DFT results

[detailed balance with unit sticking on r2SCAN+rVV10//rev-vdW-DF2] RuOF adsorbed on Ru(0001) (remark: the same calculation in rev-vdW-DF2 missed its lab check on binding energies; may be bound too weakly, as this method favours another spin): desorption rate constant at 200 °C, log10(k/s⁻¹) = -37.9, desorption rate constant at 300 °C, log10(k/s⁻¹) = -28.3, desorption rate constant at 400 °C, log10(k/s⁻¹) = -21.5
[detailed balance with unit sticking on RPBE//rev-vdW-DF2] Mo(CH2CHCH2)4(ads) on Mo(110) (remark: the same calculation in rev-vdW-DF2 missed its lab check on binding energies): desorption rate constant at 200 °C, log10(k/s⁻¹) = 10.7, desorption rate constant at 300 °C, log10(k/s⁻¹) = 11.8, desorption rate constant at 400 °C, log10(k/s⁻¹) = 12.5
[detailed balance with unit sticking on optB88-vdW//rev-vdW-DF2] CuF(ads) on Cu(111) (remark: the same calculation in rev-vdW-DF2 missed its lab check on binding energies): desorption rate constant at 200 °C, log10(k/s⁻¹) = -9.7, desorption rate constant at 300 °C, log10(k/s⁻¹) = -5.3, desorption rate constant at 400 °C, log10(k/s⁻¹) = -2.2
[detailed balance with unit sticking on r2SCAN+rVV10//rev-vdW-DF2] chd adsorbed on Si-terminated hexagonal MoSi2(10-11), chd: 1,3-cyclohexadiene (remark: the same calculation in rev-vdW-DF2 missed its lab check on binding energies): desorption rate constant at 200 °C, log10(k/s⁻¹) = 0.6, desorption rate constant at 300 °C, log10(k/s⁻¹) = 3.6, desorption rate constant at 400 °C, log10(k/s⁻¹) = 5.6
[detailed balance with unit sticking on optB88-vdW//rev-vdW-DF2] Ti(CH3CH(CH3)O)4 adsorbed on Si-terminated C54-TiSi2(111) (remark: the same calculation in rev-vdW-DF2 missed its lab check on binding energies): desorption rate constant at 200 °C, log10(k/s⁻¹) = 0.1, desorption rate constant at 300 °C, log10(k/s⁻¹) = 3.7, desorption rate constant at 400 °C, log10(k/s⁻¹) = 6.3
[detailed balance with unit sticking on r2SCAN+rVV10//rev-vdW-DF2] Rh(CH2CHCH2)3 on the mixed aluminum/rhodium-terminated RhAl (110) surface (remark: the same calculation in rev-vdW-DF2 missed its lab check on binding energies): desorption rate constant at 200 °C, log10(k/s⁻¹) = 6.7, desorption rate constant at 300 °C, log10(k/s⁻¹) = 8.5, desorption rate constant at 400 °C, log10(k/s⁻¹) = 9.8
[detailed balance with unit sticking on RPBE//rev-vdW-DF2] cyclo[C(CH2)CHCHCHCH] on Ni-terminated δ-Ni2Si(100) (axes b < a < c) (remark: the same calculation in rev-vdW-DF2 missed its lab check on binding energies): desorption rate constant at 200 °C, log10(k/s⁻¹) = 4.3, desorption rate constant at 300 °C, log10(k/s⁻¹) = 6.7, desorption rate constant at 400 °C, log10(k/s⁻¹) = 8.3
[detailed balance with unit sticking on rev-vdW-DF2] RhCl(PF3)2 adsorbed on Rh(211) (remark: this method missed its lab check on binding energies; a bond is so stretched that an adsorbate may be little more than its pieces; some starts fell apart, so it may be short-lived): desorption rate constant at 200 °C, log10(k/s⁻¹) = -26.8, desorption rate constant at 300 °C, log10(k/s⁻¹) = -19.1, desorption rate constant at 400 °C, log10(k/s⁻¹) = -13.7